Calculated properties

- CO₂ (carbon dioxide) in #154, (0001) surface plane, thickness t = 6.1 Å: DFT (PBEsol) calculated electronic band gap 5.01 eV